AsGa [P4₂/mnm] by GW (G0W0@HSE06) → calculated energy band gap 1.43 eV [experiment: AsGa (sphalerite, F-43m): band gap 1.43 eV (at Γ)]